DFT results

According to HSE, RbAlS2 [Ama2, #40] has a theoretical bandgap energy of 4.2 eV.
According to optPBE-vdW, YPdGe2 (010) [P2_1/m, #11] (8.5 Å film) has a theoretical bandgap energy of 0.0 eV.
At the HSE level, a C substitutional on B in Sr2Pt6BSb [R-3m, #166] (1 in 4) (remark: doubtful) shows an average DOS within approximately ±0.4 eV of the Fermi level of 0.267 states/eV per atom.
According to r²SCAN, Sc3GeN (100) [P4/mbm, #127] (9.1 Å film) has a workfunction of 2.6 eV.
According to HISS, YAgOSe (11-20) [R-3m, #166] (7.9 Å film) (remark: doubtful: it includes the strain energy of another functional's geometry) has a surface energy per unit area of 0.5 J m-2.
At the r²SCAN level, HfTi2CrC4 (010) [C2/m, #12] (7.7 Å film) shows a mean NN distance of 2.027 Å, a film thickness (nucleus to nucleus) of 6.289 Å and a shortest nearest-neighbor distance of 1.819 Å.
At the r²SCAN level, CoCu2Al (010) [C2/m, #12] (8.1 Å film) shows a workfunction of 4.0 eV.
At the r2SCAN-L level, Pt2PdAl [Fmmm, #69] shows an average DOS within approximately ±0.4 eV of the Fermi level of 0.556 states/eV per atom.
At the DFT-LDA level, the (11-20) surface of K3Cl2I [P-3m1] (4.6 Å film) (remark: doubtful: it includes the strain energy of another functional's geometry) shows a surface energy per unit area of 0.2 J m-2.
At the PBEsol+DMFT level, AgNiSO4F [P-1] shows a largest long-lived d-shell local moment in the paramagnetic state of 1.907 μ_B and a maximum short-time (τ = 0) d-shell moment of 1.932 μ_B.
According to HSE, the (100) surface of Nb2MnSi2 [P4/mbm] (6.3 Å film) (remark: not the ground state) has an average DOS within approximately ±0.2 eV of the Fermi level of 0.429 states/eV per atom, a spin polarisation near the Fermi level of -29.79 % and a maximum local spin moment of 4.108 μ_B.
At the OFR2 level, a Co substitutional on Ni in BaIrNiSi2 [I-4m2, #119] (1 in 5) (remark: doubtful: it includes the strain energy of another functional's geometry) shows an energy of substitution of -0.1 eV.